Calculated properties

HSE06 on r2SCAN+rVV10 geometries run on polar o-phase ZrO₂ (Pca2_1) doped with Ca on 3.12% of cation sites, with 1.56% of the O sites vacant for charge compensation and a further 3.12% vacant uncompensated, zero stress, single Zr₃₁CaO₆₁ SQS cell, homogeneous polarization switching with polar and spacer layers interchanged (remark: an electronic state is unsure) finished: theoretical band gap Eg (at the transition state) = 1.91 eV
r²SCAN run on amorphous InGaZnO₄, O atom (bonded to 2 Ga and 1 Zn; 3.09 Å from the defect) at an O vacancy with one H 2.2 Å away (charge -1; as H on metal; the missing O was bonded to 1 Ga and 2 Zn; the metals nearest to the vacant site are Zn at 1.6 Å, Ga at 1.7 Å, Zn at 1.7 Å, Zn at 2.7 Å and Zn at 3.3 Å) (remark: not checked against measurements; a learned potential made the glass; it may ionize in a larger cell; metals trap two of the electrons, and in HSE06 such forms are almost never as stable as charge +1; without the cell's charged background, about 0.2 eV higher per unit of positive charge; with the core hole its sign may differ) finished: initial-state contribution to the O 1s binding energy shift from the average over O atoms in the defect-free film = -0.08 eV, O 1s binding energy shift without final-state effects, relative to the same atom in the absence of the defect = -0.46 eV
optB86b-vdW on r2SCAN geometries run on NbC (Fm-3m), Ge migration by the interstitial mechanism (remark: not checked against measurements) finished: 3D migration barrier = 3.49 eV, solution energy at the highest saddle point, relative to bulk Ge = 11.17 eV, energy cost of the true interstitial over the most stable form, where it replaces a host atom on its site = 1.20 eV, activation energy for migration as a true interstitial, with no stop on a host atom's site = 2.28 eV
HSE run on rock-salt MgO, complex of an aluminum atom occupying a magnesium lattice site and a nitrogen atom occupying an oxygen lattice site (AlMg–NO), most favourable atomic arrangement for each defect charge (remark: the pair may not be bound; not checked against measurements) finished: (+2/+1) defect level above the top of the valence band = 0.54 eV, shift per unit pressure of the (+2/+1) defect level measured from the valence band edge, ET − EV = -22 meV/GPa, ∂(E_CBM − ε(+2/+1))/∂P = 86 meV/GPa
rev-vdW-DF2 run on the reaction Mo(CH2CHCH2)Cp(CO)2* → MoCp(CO)2* + CH2CHCH2* on Mo(321) precovered with 6.6 CO per nm², 1.67 nm² cell (remark: this method missed its lab check on clean surfaces' barriers; the barrier may be far too high, as the path may not begin at the reactant's lowest pose; the clean surface was searched harder than the layer; the saddle is mainly another motion than the bond's breaking; the clean surface's value is doubtful; it binds differently on the clean surface) finished: ΔEa,app (covered − clean), with gas-phase reference states = 1.97 eV
one-shot HSE06 on r2SCAN+rVV10 orbitals and geometries run on polar o-phase (Pca21) ZrO₂ (011) film with 8 layers of metal ions and vacuum on both sides, c as the polar axis, uptake of 1 HF per surface in a 38 Å² cell (remark: not checked against measurements; includes the effect of the field from its faces' net charge; the bare film is only metastable; it may have no barrier to the lower form; only metastable) finished: energy of adsorption on the initially bare film, per HF (negative when energetically favoured) = -2.364 eV
transition-state theory with Eckart tunneling on PW6B95-D3(BJ)//ωB97X-D3(BJ) run on the gas-phase oxidative addition Rh(Me-amd)(CO) + H2S → RhH(Me-amd)(SH)(CO), Me-amd: N,N'-dimethylacetamidinate (remark: the same calculation in ωB97M-V missed its lab check on rates; in ωB97M-V at 300 °C it's limited by collisions, so only an upper bound; overstated, as the saddle lies below the reactants; may be far slower at low pressure) finished: log10 k_HPL at 100 °C (k in cm³/molecule/s) = -9.4, log10 k_HPL at 200 °C (k in cm³/molecule/s) = -9.3, log10 k_HPL at 300 °C (k in cm³/molecule/s) = -9.3, log10 k_HPL at 400 °C (k in cm³/molecule/s) = -9.3
HSE run on zircon-type ZrSiO₄, complex of a fluorine atom occupying an oxygen lattice site and the hydrogen interstitial (F_O–Hᵢ), charge -1, spin 1/2, about C1 symmetry, nucleus: Zr with 7 O at 2.19 to 2.35 Å and 1 F at 2.30 Å, with the most spin (remark: hardly checked against measurements for such a metal; much of the isotropic part may be the PAW potential's error; the isotropic part is numerically unsure by about 3 MHz; the orbital term is left out, and may be large; the isotropic part lacks core polarization) finished: zirconium-91 principal hyperfine coupling (smallest in magnitude) = 98.4 MHz, ⁹¹Zr principal hyperfine coupling constant of intermediate magnitude = 129 MHz, A(⁹¹Zr) principal value (largest in magnitude) = 186 MHz
r²SCAN run on Ni atom at the [12̄10]-axis symmetric tilt grain boundary on the (202̄1) plane of hcp Ru, preferred segregation site, areal solute density 1/0.72 nm⁻² finished: minimum Ni-Ru distance from the solute = 2.37 Å, Bader charge of the Ni solute = -0.03 e, Hirshfeld magnetic moment on the Ni solute atom = 0.00 Bohr magnetons, atomic volume of the Ni solute (Voronoi) = 13.4 Å³
ωB97M-V/SMD//B3LYP-D4 with no outer waters run on aqueous-phase ligand substitution ([Cu(H₂O)₄]⁺ + C₆H₁₈N₄ → [Cu(C₆H₁₈N₄)]⁺ + 4 H₂O), ligand, in any protonation state: triethylenetetramine (remark: this method missed its lab check; the method's mean absolute error on like measurements is 9.3 log units) finished: log10 of the stability constant at 25 °C = 22.8, standard Gibbs free energy change for the reaction at 25 °C = -129.9 kJ/mol
GGA-PBEsol run on lone B ad-atom on Rh(111) finished: shortest interatomic distance to Rh at the equilibrium adsorption site (lowest in energy) = 1.96 Å, adatom z coordinate at its ground-state site, with the clean surface's topmost atom at z = 0 = 1.13 Å, Bader charge at the preferred adsorption site = 0.37 e, unsigned Hirshfeld spin moment of the adatom in its ground-state adsorption site = 0.00 Bohr magnetons, E(hcp) − E(fcc) = -0.250 eV
ωB97X-D3(BJ) run on an intermediate of the gas-phase reaction Hf(CH3O)3Cp + cyclo[NHSiH2NHSiH2] → Hf(NHSiH2NHSiH2OCH3)(CH3O)2Cp, singlet, with both the old and the new bonds, off the path; second reactant: a molecular model of a silazane ring of two Si; surface modeled: silicon nitride (remark: a structure keeps a stray imaginary mode) finished: entropy difference ΔS vs. free reactants (298 K, 1 bar) = -207.4 J/(mol K)